r2SCAN molecular dynamics run on rearranged form of bare β-Si3N4(0001), one impact of a neutral 15 eV Ar atom, incident along the normal, on a line that passes 1.78 Å from N 0.8 Å below the top and 0.46 Å from Si 1.9 Å below the top, slab at 0 K, depths below the host's highest atom, negative above it (remark: one trajectory, not a mean) finished: projectile depth d(t = 1.3 fs) = -2.14 Å, projectile depth d(t = 8.9 fs) = -1.49 Å, projectile depth d(t = 16.7 fs) = -0.84 Å, projectile depth d(t = 24.9 fs) = -0.20 Å, projectile depth d(t = 35.3 fs) = 0.39 Å, projectile depth d(t = 37.8 fs) = 0.46 Å
r2SCAN molecular dynamics run on non-crystalline SiO2 with Si-CH3 groups at 4.1 per nm², one impact of a neutral 50 eV Ar atom, impact along the surface normal, b = 0.98 Å relative to H 1.2 Å above the top and b = 1.54 Å relative to H 1.4 Å above the top, slab at 0 K, depths from the host's highest atom, sign negative above it (remark: the slab is thin for this impact; one trajectory, not a mean; a learned potential made the glass) finished: projectile depth d(t = 27.8 fs) = -0.21 Å, projectile depth d(t = 33 fs) = 0.39 Å, projectile depth d(t = 60.3 fs) = 3.00 Å, projectile depth d(t = 103.3 fs) = 5.70 Å, projectile depth d(t = 187.6 fs) = 7.93 Å, projectile depth d(t = 269.8 fs) = 10.86 Å